Computed values

With PBEsol, we obtain for a neutral arsenic-on-indium antisite defect (site 4 of 4) in In7P5As2 (Cm) (28-atom supercell, referenced to the pure elements) an E_f of 1.8 eV.
Calculations on oxygen replacing nitrogen in a sheet of BN (1 of 16 replaced) with vdW-DF-C09 yield a workfunction of 1.6 eV.